DFT results

crystal; symmetry; case; method; volume [Å³ per atom]
CdCrSe2; R3m; -2% uniaxial strain along [11-20]; GGA-PBEsol; 25.5
cubic perovskite CaCsCl3; -; under biaxial strain of -3% in the (110) plane; PET-MAD-S 1.6+D3(BJ) (machine-learned potential); 29.8
Ag7In3; P3m1; -0.75% biaxial strain in the (0001) plane; PBE+D3(BJ); 18.9
cadmium manganese telluride CdMn3Te4; #164; alternating spin-up and spin-down (10-10) planes; GGA-PBE; 25.2
Sc2ZnSiO6; #87; at 4 GPa; LDA; 9.2
PbSc2NbO6; R32; -; SevenNet-l3i5 (machine-learned potential); 13.3
CaAlGe; P-6m2; -; GGA-PBEsol; 22.2
ordered Sb2Se1.5Te1.5; #2; under biaxial strain of +1% in the (001) plane; PET-OMat-S+D3(BJ) (machine-learned potential); 29.2
ZrZn4N2As2; #123; -; GGA-PBEsol; 15.1
Pt2NCl; #115; under biaxial strain of -0.8% in the (001) plane; GGA-PBE; 15.6
B1 GeC; -; -; GGA-PBEsol; 10.2
Ti3SnCGe3; #8; -; GGA-PBE; 16.9